Formula; Space group; Case; Functional; Remark; Harmonic wavenumber [cm-1]
beta-silicon nitride; P6_3/m; silicon antisite on the nitrogen site adjacent to a hafnium atom occupying a silicon lattice site (Si_N–Hf_Si), charge +3, Cs symmetry, local vibrational mode: the 2nd highest of 3 found about its light atoms, mostly of atoms other than the defect's Si, in a phonon gap; DFT (r2SCAN); "its lab check passed, but had no case like this; further local modes may be missing; may lie within the host's longitudinal optical band"; 769